Calculations on NdAgCl4 (space group C2/c, no. 15) with r²SCAN+rVV10 yield a formation energy of -2.03 eV per atom.